DFT results

Pd₂PtAl [P4/mmm] was studied in LAK, where its formation energy from the elements equals -0.54 eV per atom.
Within HISS, InGaSc₂N₄ [R3m] is found to have a computed energy band gap of 3.02 eV.